Calculated properties

DFT-r2SCAN predicts that Ni3In4 (C2/m) has a ΔEf of -0.13 eV atom⁻¹.
r²SCAN+rVV10 predicts that Be2SnSiAs4 (I-4) has a ΔEf of -0.26 eV atom⁻¹.
DFT-r2SCAN predicts that 6H hexagonal perovskite BaGeO3 has a ρ_calc of 6.90 g/cm^3, a decomposition energy (negative if stable) of 120 meV per atom and an atomisation energy per atom of 5.27 eV atom⁻¹. In experiments on BaGeO3 (hexagonal), the density is 4.73 g/cm³.
r²SCAN+rVV10 gives KWO3 (Pn-3) a ρ_calc of 6.42 g/cm^3, a decomposition energy (negative if stable) of 97 meV per atom and an atomisation energy per atom of 5.87 eV atom⁻¹.
r²SCAN+rVV10 predicts that Ag(BF4)F2 (P-1) has an atomic volume of 12.2 Å³/atom.
DFT-r2SCAN gives YSc(BO3)2 (R-3) a ρ_calc of 3.83 g/cm^3, a decomposition energy (negative if stable) of 11 meV per atom and an atomisation energy per atom of 7.07 eV atom⁻¹.
DFT-HSE06 predicts that PbLu5Y6O18 (Pm) has a theoretical electronic band gap Eg with SOC included of 2.28 eV.
DFT-r2SCAN predicts that LiMn2Pt5 (Cmmm) has an atomic volume of 14.6 Å³/atom.
r²SCAN+rVV10 gives Hf4Te5 (Pmmn) a ΔEf of -0.77 eV atom⁻¹.
DFT-r2SCAN gives Ag22Cu8TiTa8MoTe40 (P-4) a shear modulus G of 12 GPa and a modulus of elasticity of 31 GPa.
the RPA on formation and cohesion (on r²SCAN's orbitals) gives Zr3N4 (C2/m) a RPA atomization energy per atom of 6.91 eV atom⁻¹.
r²SCAN+U predicts that BaNi3CoO8 (R-3m) has a ρ_calc of 4.85 g/cm^3 and a DOS(EF) of 0.297 per eV per atom.
r²SCAN (on a learned potential's structures, which DFT didn't relax again where its forces were small, with any size correction from that potential's own relaxations) gives BaZn2O3 (Immm) an Em (H_i, 3D) of 0.74 eV.
DFT-r2SCAN gives Mn4NiSb4 (I4/m) a K0 of 47 GPa.
DFT-HSE06 predicts that Cd4Te3Se (I-42m) has a theoretical Eg^dir of 1.42 eV, a theoretical electronic band gap Eg with SOC included of 1.17 eV, a ρ_calc of 5.60 g/cm^3 and a decomposition energy (negative if stable) of 7 meV per atom.
DFT-HSE06 predicts that Ag7MnGaSn3Te4Se8 (P1) has a theoretical energy band gap of 1.00 eV.
the study of adsorption in BEEF-vdW (on RPBE's structures) predicts that the (001) Pd2Cu12AgAu9 surface (P4mm) (slab: large) has a BEEF-vdW ensemble spread of the O* binding energy of 0.18 eV, a BEEF-vdW ensemble standard deviation of the OOH adsorption energy of 0.31 eV and a BEEF-vdW ensemble spread of the difference between the O* and OOH* binding energies of 0.15 eV.
DFT-r2SCAN predicts that CsRbSn2I6 (Pmc21) has an atomic volume of 46.8 Å³/atom.
r²SCAN+rVV10 predicts that LiBiO2(OH)2 (P21/c) has a shear modulus G of 41 GPa and a modulus of elasticity of 102 GPa.
r²SCAN+rVV10 predicts that GeO2 (Pbca) has a net magnetic moment μ of 0.00 μB/atom.
DFT-HSE06 gives La4Pd2ThTe8 (C2) a theoretical Eg^dir of 1.16 eV.
DFT-r2SCAN predicts that Ba2Ag2O5 (Pbam) has a K0 of 96 GPa.
r²SCAN+U predicts that Mg7Fe2O9 (Fm-3m) has a K0 of 170 GPa.
r²SCAN+rVV10 predicts that AlGe2As (Pmm2) has a theoretical energy band gap of 0.60 eV.